Simulation summary

compound	space group	method	remark	magnetization M [μ_B/atom]
orthorhombic La2GaN	Cmcm	r2SCAN	-	0.00
monoclinic K2In2Sb3	P21/c	r2SCAN+rVV10	-	0.00
Y3C	C2/m	rev-vdW-DF2	-	0.00
tetragonal Zr2SiSb3	P-4m2	r2SCAN	-	0.00
orthorhombic Ge2TeSe	Pmc21	r2SCAN+D4	-	0.00
orthorhombic LaMg3Ir	Pnma	r2SCAN+rVV10	-	0.00
tetragonal CdZnSn2As4	I-4	HSE06+D3	-	0.00
tetragonal LiFe2F6	P42nm	r2SCAN+U	-	0.00
tetragonal TiSn2O6	P-421m	HSE06	-	0.00
rhombohedral CaIr	R-3m	r2SCAN+rVV10	-	0.45
orthorhombic ZnSiAsP	I212121	HSE06	-	0.00
trigonal Zr2CH	P3m1	r2SCAN	-	0.16
orthorhombic Zr4CuO2	Cmcm	r2SCAN+rVV10	-	0.00
Nb5C2	C2/c	r2SCAN	-	0.00
trigonal Nd2NCl2	P-3m1	r2SCAN+rVV10	4f moments left out	0.00
fergusonite LaNbO4	C2/c	r2SCAN+U	-	0.00
tetragonal TiRh18Zn10B8	P4/mbm	r2SCAN	-	0.00
cubic Zr2TiAl	Fm-3m	r2SCAN	-	0.62
AgMgGaSe3	C222	HSE06	-	0.00
monoclinic Cs2TaNiS4	C2/c	r2SCAN+rVV10	the magnetic order is undecided	0.12
triclinic Gd3CuO6	P-1	r2SCAN+rVV10	-	0.00
cubic Pa15ZrN16	Im-3m	r2SCAN	-	0.00
cubic Ni23B6	Fm-3m	r2SCAN	-	0.00
orthorhombic SrIn2O4	Pnma	HSE06	-	0.00
monoclinic Ba2MnI6	P21/c	r2SCAN+U+rVV10	-	0.00
orthorhombic CsGaP	Immm	r2SCAN	-	0.00
CaAg2Bi2	P4/nmm	r2SCAN+rVV10	-	0.00
orthorhombic Zr3InN	Cmcm	r2SCAN	-	0.00
Cs2GeCl6	Fm-3m	r2SCAN	-	0.00
Hf8BC7	Fm-3m	r2SCAN	-	0.00
tetragonal Mg4HgS5	I4/m	r2SCAN	-	0.00
tetragonal UFe4Al8	I4/mmm	r2SCAN	the magnetic order is undecided	0.16